crystal	system	functional	remark	ΔE_rxn (species adsorbed separately) [eV]
the reaction NH3* + Cl* → NH2* + HCl* on Ir(111) precovered with 7.8 Cl per nm²	1.03 nm² cell	rev-vdW-DF2	not checked against measurements; the layer rearranges into a higher form than its reference, and a lower one may exist; the search may have missed a lower arrangement of the layer	1.44